gaseous ZrMeCl2, name: dichloro(methyl)zirconium by CCSD(T)//ωB97X-D3(BJ) (remark: not checked against measurements) -> vertical ionisation energy (VIE) 7.67 eV, adiabatic ionization energy 7.34 eV, vertical EA 1.11 eV